Computed values

CuAu-I ordered InGaAs<sub>2</sub>, gallium-site beryllium, In and Ga in alternate (001) planes (the real alloy is mostly random), charge -1, atom: As with 1 Be at 2.32 Å, 1 Ga at 2.47 Å and 2 In at 2.61 Å, 2.3 Å from the defect; HSE06 ΔSCF on r2SCAN geometries (remark: such values missed their lab check; one k-point can split like atoms by about 0.3 eV); As 3d core-level shift relative to the perfect crystal -0.42 eV
Al<sub>2</sub>O<sub>3</sub> on (110)-oriented In<sub>0.5</sub>Ga<sub>0.5</sub>As, As atom (bonded to 1 Si at 2.42 Å, 1 Ga at 2.49 Å and 1 In at 2.67 Å; bonded to the added Si; 0.6 Å into the In0.5Ga0.5As from the interface) at a Ga dangling bond (backed by three As) with Si in place of the Ga (charge +1; spin moment 1 μB; 1.0 Å into the In0.5Ga0.5As from the interface) in a stack; r2SCAN ΔSCF on HSE06 geometries (remark: atoms' shifts narrowly missed their lab check; one small model of the interface; the alloy is an ordered stand-in; the mean of any spin-split line); defect-induced shift in the As 3d binding energy of the same atom 0.63 eV
4H-SiC (P63mc), As on Si's site next to Ge on Si's site, 4H polytype, charge +1, on the Si site with 4 C at 1.88 to 1.89 Å and the Si site with 4 C at 1.89 to 1.90 Å, atom: As with 4 C at 1.91 to 1.92 Å, part of the defect; HSE06 ΔSCF on r2SCAN geometries (remark: such values missed their lab check); As 3d core-level binding energy shift relative to substitutional As on the Si site in charge state +1 -0.02 eV
cubic BAs, defect pair of boron-site beryllium and an arsenic-on-boron antisite, charge -1, atom: As with 4 As at 2.38 to 2.43 Å, part of the defect; r2SCAN ΔSCF (remark: such values missed their lab check; one k-point can split like atoms by about 0.3 eV); As 3d core-level shift relative to the perfect crystal -0.68 eV; initial-state As 3d binding-energy shift with respect to the pristine crystal -0.21 eV; final-state contribution to the As 3d core-level shift relative to the perfect crystal -0.47 eV
cubic AlAs, defect pair of interstitial hydrogen and arsenic-site carbon, charge -2, atom: As with 4 Al at 2.44 to 2.74 Å, 3.8 Å from the defect; PBEsol ΔSCF on r2SCAN geometries (remark: such values missed their lab check; one k-point can split like atoms by about 0.3 eV); As 3d core-level shift relative to the perfect crystal -0.83 eV
ZB GaAs, defect pair of gallium-site zinc and gallium-site silicon, charge 0, atom: As with 1 Si at 2.37 Å, 2 Ga at 2.47 Å and 1 Zn at 2.48 Å, 2.4 Å from the defect; r2SCAN ΔSCF (remark: such values missed their lab check; one k-point can split like atoms by about 0.3 eV); As 3d core-level shift relative to the perfect crystal 0.10 eV; initial-state As 3d binding-energy shift with respect to the pristine crystal 0.06 eV; final-state contribution to the As 3d core-level shift relative to the perfect crystal 0.04 eV